Ti4Ni4GeSi3 (space group Pm), at 8 GPa / DFT (PBE) / calculated band gap 0.00 eV